* rutile tin dioxide (space group P4₂/mnm), vacant tin site (Va(Sn)), charge -1, spin 1/2, about C1 symmetry, nucleus: Sn with 6 O at 2.01 to 2.39 Å, 2.39 Å from the atom with the most spin: HSE06 (remark: the state is in doubt; the isotropic part lacks core polarization) a_iso(¹¹⁹Sn) 113 MHz, axial hyperfine parameter b(¹¹⁹Sn) in A∥ = a + 2b 1.43 MHz